{"formula": "CHCHCHCHCHC on Ni(111)", "xc": "rev-vdW-DF2", "remark": "this method missed its lab check", "formation energy (against CH4(g) and H2(g)) [eV]": 5.97}
{"formula": "O2 adsorbed on the (111) face of iridium after preadsorption of 1.9 C5H4CH3 groups per nm²", "case": "slab area 1.61 × 10⁻¹⁴ cm² per cell", "xc": "rev-vdW-DF2", "remark": "this method missed its lab check on clean surfaces", "adsorption energy (negative if bound) [eV]": -1.75}
{"formula": "gas-phase reaction Ta(NtBu)(NMe2)3 + NH3 → Ta(NtBu)(NH2)(NMe2)2 + HNMe2", "xc": "transition-state theory on r2SCAN-D4//PBE0-D3(BJ)", "remark": "not checked against measurements; the barrier from the reactants' complex may be much higher", "log10 of the rate per molecule in s⁻¹ under 100 Pa of the co-reactant (200 °C)": -0.6, "log10 of the rate per molecule in s⁻¹ under 100 Pa of the co-reactant (300 °C)": -0.1, "log10 of the rate per molecule in s⁻¹ under 100 Pa of the co-reactant (400 °C)": 0.3}
{"formula": "(011) twin boundary of C54 TiSi2 with an interstitial B atom", "case": "most stable interstitial site, one solute atom per 1.13 nm², with a the shortest axis and c the longest", "xc": "r2SCAN", "remark": "not checked against measurements", "segregation energy from an interstitial site in bulk TiSi2 (negative if bound) [eV]": -0.09}
{"formula": "gas-phase reaction Ge(acnac)2 → Ge(acnac) + acnac", "case": "acnac: 4-methylamino-3-penten-2-onato", "xc": "PBE0-D3(BJ)", "remark": "not checked against measurements", "bond dissociation enthalpy at 298 K [kJ/mol]": 286.6, "reaction entropy at 298 K and 1 bar [J/(mol K)]": 223}
{"formula": "gas-phase reaction [LaH3]2 → 2 LaH3", "xc": "PBE0-D3(BJ)", "remark": "not checked against measurements", "dissociation enthalpy at 298 K [kJ/mol]": 305.6, "reaction entropy at 298 K and 1 bar [J/(mol K)]": 185}
{"formula": "carbon interstitial in the subsurface region of PtSi(011) (Si-terminated)", "case": "axes b < a < c, 1.3 C atoms/nm², most stable site up to 2.37 Å deep", "xc": "rev-vdW-DF2", "remark": "this method missed its lab check on pure metals; a host atom moved far off its site", "absorption energy (C taken from gaseous CH4 minus 2 H2, negative if exothermic) [eV]": 4.05, "energy relative to C on the surface [eV]": 0.69}
{"formula": "densified amorphous SiO2", "case": "one CH4 molecule", "xc": "r2SCAN+rVV10", "remark": "not checked against measurements; the glass is a bond-switching model", "barrier to permeation (highest point of the easiest path through the glass, relative to the free gas, median over 5 cells) [eV]": 2.59, "barrier to permeation with zero-point energy (highest point of the easiest path through the glass, relative to the free gas, median over 5 cells) [eV]": 2.79, "barrier to diffusion (highest point of the easiest path through the glass, relative to the lowest site, median over 5 cells) [eV]": 2.64, "barrier to diffusion with zero-point energy (highest point of the easiest path through the glass, relative to the lowest site, median over 5 cells) [eV]": 2.74}
{"formula": "aqueous cleavage of the Si-O bond of SiH-O at a corner of the cage Si4O6, whose other corners bear H (a cluster model of hydrogen silsesquioxane) by HF", "case": "3 additional explicit water molecules, 1 M etchant, associative mechanism", "xc": "B3LYP-D4/C-PCM", "remark": "this method missed its lab check", "Gibbs energy rise at 25 °C (between the two points that set ωB97M-V's barrier) [kJ/mol]": 31.0}
{"formula": "wurtzite AlN doped with 16.7% La on the cation sites, with the dopants aligned in continuous columns along the c axis", "case": "relaxed lattice, Al40La8N48 simulation cell, single ferroelectric domain", "xc": "LDA", "remark": "not checked against measurements", "piezoelectric constant e33 [C/m²]": 1.05, "piezoelectric constant e31 [C/m²]": -0.56, "piezoelectric constant e15 [C/m²]": -0.60, "piezoelectric constant e31,f of a clamped film [C/m²]": -0.85}
{"formula": "isolated system of one neutral beryllium atom and one neutral bromine atom", "case": "lowest potential curve found, separated-atom asymptote set to zero", "xc": "scalar-relativistic LDA", "remark": "not checked against measurements", "interaction energy (1.4 Å apart) [eV]": 1.263, "interaction energy (1.5 Å apart) [eV]": -1.146, "interaction energy (1.6 Å apart) [eV]": -2.634}
{"formula": "H2 on hydroxylated m-HfO2 (-111) with 2.3 on-top OH, 2.3 bridging OH and 2.3 co-adsorbed H2O molecules per nm²", "case": "adsorbed as the whole molecule, 0.76 per square nanometre", "xc": "r2SCAN+rVV10", "deformation energy of the surface [eV]": 0.01, "deformation energy of the adsorbate [eV]": 0.00, "interaction energy of the deformed adsorbate and surface [eV]": -0.16, "nonlocal dispersion term of the adsorption energy [eV]": -0.06, "zero-point energy change on adsorption [eV]": 0.10, "highest harmonic wavenumber of the adsorbate [cm-1]": 4260}
{"formula": "the gas-phase reaction CoH(CO)4 → Co(CO)4 + H", "xc": "a collision-limit estimate on ωB97M-V//PBE0-D3(BJ)", "remark": "not checked against measurements; unsure, as CCSD(T) disagrees", "log10 of an upper bound on the high-pressure rate constant in s⁻¹ (200 °C)": -10.4, "log10 of an upper bound on the high-pressure rate constant in s⁻¹ (300 °C)": -5.6, "log10 of an upper bound on the high-pressure rate constant in s⁻¹ (400 °C)": -2.2}
{"formula": "third intermediate in the aqueous cleavage of the Si-Ge bond of SiF3-GeH3 (a cluster model of SiGe) by HF2⁻", "case": "3 further explicit waters, etchant at 1 mol/L, associative path; at this point: with the bond broken and a new group on the center", "xc": "B3LYP-D4/C-PCM", "Si-Ge distance (bond to the leaving group) [Å]": 4.332}
{"formula": "clean amorphous InGaZnO4", "case": "C atom (bonded to O and Co) of intact adsorbed CoCp(CO)2, surface coverage 0.86 nm⁻²", "xc": "r2SCAN ΔSCF on r2SCAN+rVV10 geometries", "remark": "not checked against measurements; one small patch, and a learned potential made the glass; a bond of the surface opens", "initial-state part of the C 1s shift (relative to C bonded to O and Co in gaseous CoCp(CO)2) [eV]": 1.19}
{"formula": "isolated system of one neutral vanadium atom and one neutral osmium atom", "case": "lowest potential curve found, separated-atom asymptote set to zero", "xc": "scalar-relativistic ωB97M-V", "remark": "not checked against measurements", "interaction energy (0.3 Å apart) [eV]": 9725.9, "interaction energy (0.35 Å apart) [eV]": 6488.6, "interaction energy (0.4 Å apart) [eV]": 4422.3, "interaction energy (0.45 Å apart) [eV]": 3089.6, "interaction energy (0.5 Å apart) [eV]": 2218.0, "interaction energy (0.6 Å apart) [eV]": 1211.7}